Calculated properties

Formula  Symmetry  System  Functional  Mean isomer shift δ with respect to InSb [mm/s]
In2Eu5Sb6  Pbam  121Sb Mössbauer spectrum  r2SCAN+rVV10  0.52
Pd2Ca3Sb4  C2/m  121Sb Mössbauer spectrum  r2SCAN+rVV10  0.04
Sc2NiPtSb2  Pm  121Sb Mössbauer spectrum  r²SCAN  2.27
Sb6O15S2  Ccc2  121Sb Mössbauer spectrum  r²SCAN  -6.32